Calculated properties

[DFT (r2SCAN)] Ba₄HfTi₃O₁₂ (I4mm, tetragonal), Ti 2p core level, reference: titanium, in space group 194: binding energy with respect to the top of the valence band = 455.50 eV, binding energy shift ΔEB = 1.70 eV, core-level shift excluding final-state screening = -0.03 eV, final-state contribution to the CLS = 1.73 eV
[DFT (r2SCAN)] YScO3 (P63cm), at 300 K: lattice heat conductivity = 12 W/(m·K), lattice thermal conductivity κl in the absence of isotopic disorder = 12 W/(m·K), κ_lat (grain size 100 nm) = 6.6 W/(m·K), lattice thermal diffusivity = 4.8 mm²/s, volumetric heat capacity at constant volume = 2.42 MJ/(m³ K), specific-heat-weighted anharmonic phonon linewidth in percent of frequency = 1.7 [expt.: YScO3 (cubic sesquioxide, Ia-3): thermal conductivity = 4.1 W/(m K) (single crystal, undoped)]
[DFT (r2SCAN)] ZnTeO₄ (Pbcn, orthorhombic): ε_inf = 4.42, ionic contribution to the dielectric constant = 9.72, refraction index = 2.10, Δn = 0.041, optical reflectivity at photon energies below Eg = 0.126, electronic dipole polarizability = 8.56 Å³ per formula unit
[HSE06 + SOC] AgIn₅Te₈ (P4̄2m, tetragonal), n-type conduction: Seebeck coefficient S at T = 600 K and doping concentration 1e+18 cm⁻³ = -384 uV/K, Seebeck coefficient S at T = 600 K and doping concentration 1e+19 cm⁻³ = -219 uV/K, Seebeck coefficient S at T = 600 K and doping concentration 1e+20 cm⁻³ = -116 uV/K
[DFT (r2SCAN)] Mn₂Hf₃S₈ (C2/m, monoclinic), temperature: 600 K: lattice thermal conductivity along the a axis = 1.4 W/(m·K), κ_lat (b axis) = 1.9 W/(m·K), phonon thermal conductivity parallel to c = 2.1 W/(m·K)
[r2SCAN+rVV10] RbYbBr₃ (Pnma, orthorhombic): atomic volume = 34.0 Å³ per atom
[HSE06 + SOC] pyrite-type ruthenium disulphide (Pa3̄, cubic), n-type conduction: Seebeck coefficient S at T = 900 K and doping concentration 1e+18 cm⁻³ = -514 uV/K, Seebeck coefficient S at T = 900 K and doping concentration 1e+19 cm⁻³ = -318 uV/K, Seebeck coefficient S at T = 900 K and doping concentration 1e+20 cm⁻³ = -141 uV/K
[HSE06 + SOC] Ca₄MgSe₅ (R3̄m, rhombohedral), hole transport: Seebeck coefficient S at T = 900 K and doping concentration 1e+18 cm⁻³ = 625 uV/K, Seebeck coefficient S at T = 900 K and doping concentration 1e+19 cm⁻³ = 428 uV/K, Seebeck coefficient S at T = 900 K and doping concentration 1e+20 cm⁻³ = 237 uV/K, Seebeck coefficient S at T = 900 K and doping concentration 1e+21 cm⁻³ = 98 uV/K